According to optB86b-vdW on r²SCAN geometries, Pd on Al's site in RuAl (Pm-3m) (rich limits set by the pure elements or spontaneous vacancies, ignoring other compounds) (remark: not checked against measurements) has a solution energy (Ru-rich, Pd from bulk Pd) of 0.92 eV and a solution energy (Al-rich, Pd from bulk Pd) of 2.18 eV.
According to DD-PBE0 on r²SCAN geometries, amorphous GeSe2 with one added Mo atom (charge state 0, ground-state site in each structural model, averaged over models) (remark: not checked against measurements; a learned potential made the glass; the guest binds to a flaw of the glass in some cells; the glass settled further in some cells) has a solution energy (against a free Mo atom) of -5.58 eV.
At the HSE06 on r²SCAN geometries level, an extra Sb atom in organosilicate glass (SiCOH) with CH2 as a quarter of its bridges (charge +2, Fermi level at mid-gap, mean over cells' lowest sites) (remark: not checked against measurements; the glass is a bond-switching model) shows a solution energy (against a free Sb atom) of 3.25 eV.
At the PBEsol on r²SCAN geometries level, amorphous HfO2 with one added Ru atom (charge state 0, ground-state site in each structural model, averaged over models) (remark: not checked against measurements; a learned potential made the glass) shows a solution energy (against bulk Ru) of 2.91 eV and a solution energy (against a free Ru atom) of -4.86 eV.
According to DFT-r2SCAN, platinum incorporated on the nickel sublattice (Pt_Ni) in NiAl (nickel monoaluminide) (Pm-3m, no. 221) (Δμi ≤ 0 and vacancy E_f ≥ 0 as the only bounds on the rich limits, no limits from other compounds) (remark: not checked against measurements) has a solution energy (Ni-rich, Pt from bulk Pt) of -0.57 eV and a solution energy (Al-rich, Pt from bulk Pt) of -1.62 eV.
At the PBEsol on r²SCAN geometries level, Li on W's site in WN (Pm-3m) (remark: not checked against measurements) shows a solution energy (against bulk Li and bulk W) of 1.81 eV.
According to r²SCAN on r²SCAN+rVV10 geometries, one H2 molecule in Si30B8O72 glass (a borosilicate with cation ratio B:Si = 4:15) (site of lowest insertion energy in one supercell, nearest atom of the unperturbed glass 2.98 Å from its center, tightest contact H–O 2.68 Å) (remark: not checked against measurements; the glass is a bond-switching model) has a solution energy (from the free gas, negative if bound) of -0.04 eV.
At the DFT-r2SCAN level, the bound N–vacancy pair, with the vacancy on the Si site, in NiSi (nickel monosilicide) (Pnma, no. 62) (N coordination: 2 Si + 2 Ni, one Ni shifted from Ni site to Si site, includes vacancy creation, reference states: gaseous N2 for N, pure element for removed Si) (remark: not checked against measurements) shows a solution energy (without zero-point energy) of 2.87 eV and a solution energy (with zero-point energy) of 2.91 eV.
At the HSE06 on r²SCAN geometries level, amorphous TiSi2O6 with one added Na atom (defect charge +1, EF at mid-gap, mean over cells (lowest-energy site in each)) (remark: not checked against measurements; a learned potential made the glass) shows a solution energy (against a free Na atom) of -4.10 eV.
At the RPBE on r²SCAN geometries level, a tantalum interstitial (Ta_i) in Ti2N (dititanium nitride) (P42/mnm, no. 136) (remark: not checked against measurements; it pushes an atom of Ti off its site) shows a solution energy (against bulk Ta) of 5.57 eV.
According to r²SCAN on r²SCAN+rVV10 geometries, one triplet O2 molecule in OSG (SiCOH) with two methyl groups per three Si atoms (modeled as Si27C18O45H54) (site of lowest insertion energy in one supercell, nearest atom of the unperturbed glass 2.82 Å from its center, tightest contact O–H 2.61 Å) (remark: not checked against measurements; the glass is a bond-switching model; the search can miss sites where the gas takes an electron or reacts) has a solution energy (from the free gas, negative if bound) of -0.09 eV.
According to DFT-r2SCAN, Ge on Ta's site in TaSi2 (P6222) (remark: not checked against measurements) has a solution energy (against bulk Ge and bulk Ta) of 5.29 eV.
At the r²SCAN+rVV10 level, one HF molecule in reduced-density amorphous SiO2 (site of lowest insertion energy in one supercell, nearest atom of the unperturbed glass 2.65 Å from its center, tightest contact H–O 1.71 Å) (remark: not checked against measurements; the glass is a bond-switching model) shows a solution energy (from the free gas, negative if bound) of -0.48 eV and a zero-point correction to the solution energy of 0.07 eV.
According to PBE0-D3(BJ) on r²SCAN+rVV10 geometries, one NO molecule in hydrogenated amorphous silicon carbonitride (SiCN:H) with 39% H (modelled as Si36N22C28H54) (at one cell's lowest site, centred 2.8 Å from the nearest atom of the undisturbed glass, closest contact N to H 2.51 Å) (remark: not checked against measurements; the glass is a bond-switching model; the search can miss sites where the gas takes an electron or reacts) has a solution energy (from the free gas, negative if bound) of -0.29 eV.
At the r²SCAN+rVV10 level, one H2O molecule in non-crystalline Al2O3 (site of lowest insertion energy in one supercell, nearest atom of the unperturbed glass 2.1 Å from its center, tightest contact H–O 1.37 Å) (remark: not checked against measurements; a learned potential made the glass; for the intact gas, which may also react with the glass) shows a solution energy (from the free gas, negative if bound) of -0.73 eV and a zero-point correction to the solution energy of 0.12 eV.
At the DFT-r2SCAN level, a boron interstitial (B_i) in Ni3Al (trinickel aluminide) (Pm-3m, no. 221) (minimum-energy position, CN = 6 (B–Ni), via dissociation of B2H6 into dissolved B and free H2) (remark: not checked against measurements; run without spin, though r2SCAN would give the crystal moments) shows a solution energy (without zero-point energy) of -0.73 eV and a solution energy (with zero-point energy) of -1.04 eV.
At the PBEsol on r²SCAN geometries level, amorphous TaN with one added P atom (relaxation started from the biggest holes in the network, averaged over sites) (remark: not checked against measurements; a learned potential made the glass; the glass settled further at some sites) shows a solution energy (against bulk P) of -0.12 eV.
According to r²SCAN+rVV10 on r²SCAN geometries, an extra Mg atom in organosilicate glass (SiCOH) with two methyl groups to three Si (charge +1, Fermi level at mid-gap, mean over cells' lowest sites) (remark: not checked against measurements; the glass is a bond-switching model) has a solution energy (against bulk Mg) of 0.78 eV and a solution energy (against a free Mg atom) of -1.04 eV.
According to DFT-r2SCAN, an extra indium atom in H-free silicon oxycarbide glass containing 9% C (defect charge +3, EF at mid-gap, mean over cells (lowest-energy site in each)) (remark: not checked against measurements; the glass is a bond-switching model) has a solution energy (against bulk In) of 6.23 eV and a solution energy (against a free In atom) of 3.83 eV.
According to r²SCAN on r²SCAN+rVV10 geometries, one Ne atom in non-crystalline Si4O5N2 (site of lowest insertion energy in one supercell, nearest atom of the unperturbed glass 2.91 Å from its center, tightest contact Ne–O 2.93 Å) (remark: not checked against measurements; a learned potential made the glass) has a solution energy (from the free gas, negative if bound) of -0.06 eV.
According to DD-PBE0 on r²SCAN geometries, a single interstitial V atom in a-SiO2 (defect charge +3, EF at mid-gap, mean over cells (lowest-energy site in each)) (remark: not checked against measurements; a learned potential made the glass) has a solution energy (against a free V atom) of -0.73 eV.
At the DFT-r2SCAN level, an interstitial Co atom in fluorinated silicate glass (SiOF) containing 7% F (charge state 0, ground-state site in each structural model, averaged over models) (remark: not checked against measurements; the glass is a bond-switching model) shows a solution energy (against bulk Co) of 3.66 eV and a solution energy (against a free Co atom) of -0.97 eV.
According to PBEsol on r²SCAN geometries, ruthenium incorporated on the silicon sublattice (Ru_Si) in Ti5Si3 (pentatitanium trisilicide) (P63/mcm, no. 193) (remark: not checked against measurements) has a solution energy (against bulk Ru and bulk Si) of 1.97 eV.
At the RPBE on rescaled r²SCAN geometries level, the bound C–vacancy pair, with the vacancy on the Ni site, in Ni3Si (trinickel silicide) (Pm-3m, no. 221) (C 5-fold coordinated to Ni, vacancy creation included, C from CH4 precursor giving off H2, Ni removed to its elemental phase) (remark: not checked against measurements) shows a solution energy (without zero-point energy) of 3.85 eV and a solution energy (with zero-point energy from r2SCAN) of 3.33 eV.